Calculated properties

## Ca3 Mg4 Sc1 (#123), Ba replacing Ca (next to 5 Ca, 8 Mg and 1 Sc), 1/12 substitution
GGA-PBEsol results
a-axis lattice constant: 3.753 Å
c-axis length: 16.27 Å
avg. dopant–NN distance (14 neighbors): 3.693 Å
ΔV/V (per-atom volumes): 1.854 %

## Ba4 Ca1 O6 Sr1 (#12)
r²SCAN results
remark: doubtful
harmonic average of the effective mass of holes over crystal directions: 0.966 mₑ

## B2 Ni4 Pd1 Pt1 (#38)
GGA-PBEsol results
B_0: 243 GPa

## Au4 Sc1 V1 (#123)
GGA-PBEsol results
formation energy from the elements: -0.44 eV/atom

## Al1 As3 Ga1 In1 (#5)
r²SCAN results
a-axis lattice constant: 5.806 Å
b-axis length: 17.42 Å
c-axis length: 5.829 Å

## Ba1 Cr1 O4 (#141), (100) surface plane, 11.7 Å thick layer
vdW-DF3-opt2 results
remark: doubtful: it includes the strain energy of another functional's geometry
surface energy σ: 0.33 J m-2

## In1 Mg2 Pt1 Sr1 (#107), neutral In on the Pt site, 25 atoms per supercell, pure elements as reference
optB86b-vdW results
remark: doubtful: it includes the strain energy of another functional's geometry
formation enthalpy: 1.36 eV

## W2Mo (I4/mmm), (110) surface, 11.1 Å film
LDA results
WF: 4.97 eV

## Zr2RuGe2 (P4/mbm), (100) surface, 6.4 Å film
GGA-PBEsol results
surface energy σ: 2.10 J m-2

## Au1 Bi1 Rb2 (#63), Sr replacing Rb, 1/16 substitution
r²SCAN results
calculated largest energy gap near the Fermi level: 0.945 eV
calculated energy gap between occupied and unoccupied states: 0.000 eV

## TaCo (P63/mmc), (10-10) surface, 4.3 Å film
r²SCAN results
magnetic moment per atom: 0.65 Bohr magnetons per atom

## Br1 Co1 Se1 (#2)
PBEsol+DMFT results
largest local d moment surviving at long times in the paramagnet: 0.066 Bohr magnetons
maximum equal-time d-shell moment: 1.333 Bohr magnetons

## In4 N3 P1 (#156), Ga replacing In (site 2 of 4), 1/16 substitution
r²SCAN results
D(E) averaged from about 0.4 eV below to about 0.4 eV above E_F: 0.076 states/eV per atom

## Ba1 Ca1 Mn1 Te3 (#63), As replacing Te (6-fold site), 1/18 substitution
GGA-PBEsol results
remark: not the ground state
calculated energy gap between occupied and unoccupied states: 0.000 eV

## GeSbTe3, sheet
r²SCAN+SOC results
WF: 4.94 eV

## Al4 Sr1 Y1 (#216), neutral Al monovacancy, 24 atoms per supercell, pure elements as reference
r²SCAN results
formation enthalpy: 1.74 eV

## Li3 Nb1 O4 (#31)
HSE06 results
calculated largest energy gap near the Fermi level: 7.123 eV
calculated energy gap between occupied and unoccupied states: 7.123 eV

## Mn3Sb2 (R-3m)
GGA-PBEsol results
calculated band-gap energy: 0.00 eV

## YOs2Si2 (I4/mmm), (100) surface, 8.2 Å film
r²SCAN+SOC results
WF: 4.52 eV

## Cr1 Ni5 Zn4 (#123), (110) surface plane, 5.5 Å thick layer
HSEsol results
electron spin polarization in an energy window around E_F: 8.29 %
largest single-site spin moment (m_max): 3.776 Bohr magnetons

## Ag1 Sb1 Se1 (#62)
GGA-PBEsol results
formation energy from the elements: -0.04 eV/atom

## As1 H2 Mn1 O5 (#15), neutral O monovacancy (next to 1 As and 1 Mn), 36 atoms per supercell, pure elements as reference
r²SCAN results
remark: not the ground state
formation enthalpy: 2.66 eV

## Ca6 Sn1 Zn5 (#71)
HSE06 results
remark: doubtful: it includes the strain energy of another functional's geometry
formation energy from the elements: -0.28 eV/atom

## Ru6 Ta1 W1 (#123), neutral interstitial B, 32 atoms per supercell, pure elements as reference
r²SCAN+SOC results
formation enthalpy: -1.25 eV

## Ba1 Ga4 Mg6 (#187)
HSE12s results
D(E) averaged from about 0.4 eV below to about 0.4 eV above E_F: 0.279 states/eV per atom

## Ag1 Nb1 Ni4 (#216)
r²SCAN results
volume: 12.4 Å^3/atom

## Ag3 Au1 Zn8 Zr4 (#44)
r²SCAN results
avg. distance from Ag to its 12 NNs: 2.889 Å

## PtNi2Cu5 (Pbam), Ag substituting for Ni, 1 in 8
r²SCAN results
a-axis lattice constant: 5.124 Å
b-axis length: 10.24 Å
c-axis length: 3.635 Å
avg. dopant–NN distance (12 neighbors): 2.629 Å
ΔV/V (per-atom volumes): 1.896 %

## Pd2 Ti1 (#139), (001) surface plane, 12.9 Å thick layer
HISS results
WF: 4.56 eV

## Ba1 In1 Mg1 Pt2 (#119), Cd replacing In, 1/5 substitution
r²SCAN results
a-axis lattice constant: 4.420 Å
c-axis length: 11.98 Å
avg. dopant–NN distance (4 neighbors): 2.802 Å
ΔV/V (per-atom volumes): -0.128 %

## Al2 Au1 Zr1 (#123), Pt replacing Au, 1/8 substitution
r²SCAN+SOC results
remark: doubtful: it includes the strain energy of another functional's geometry
substitutional energy: -0.88 eV

## InGa2Al2Sb5 (Cm), Pb substituting for Ga (site 1 of 2), 1 in 6
MACE-MPA-0 (machine-learned potential) results
substitutional energy: 0.76 eV